Simulation summary

Crystal	Space group	System	Functional	Computed widest gap near the Fermi level [eV]	Computed gap between filled and empty levels [eV]
monoclinic HfTiGe<sub>2</sub>O<sub>8</sub>	P2	neutral interstitial H atom (H<sub>i</sub>), supercell of 24 atoms	r2SCAN	3.415	0.000
monoclinic In<sub>2</sub>GaAl<sub>3</sub>N<sub>6</sub>	Pm	-	PBEsol	1.345	1.345